DFT results

crystal	symmetry	system	theory	remark	²⁹Si a_iso [MHz]	²⁹Si anisotropic hyperfine parameter b (with A∥ = a + 2b) [MHz]
c-Si	-	germanium-silicon pair (Ge_Si–Si_i), charge -1, spin 1/2, about Cs symmetry, nucleus: Si with 4 Si at 2.35 to 2.47 Å and 1 Ge at 2.53 Å, 2.53 Å from the atom with the most spin, mean of 2 alike	HSE06	probably depends on the cell's size; sensitive to the k-mesh; the isotropic part lacks core polarization	21.3	0.69
4H-SiC	P63mc	P on C's site next to a vacancy of C, 4H polytype, charge +2, spin 1/2, on the quasi-cubic site of C and the quasi-cubic site of C, about C1 symmetry, nucleus: Si with 2 C at 1.87 Å, 1 P at 2.21 Å and 1 Si at 2.63 Å, 3.23 Å from the atom with the most spin	PBEsol on HSE06 geometries	the isotropic part lacks core polarization	-161	-13.2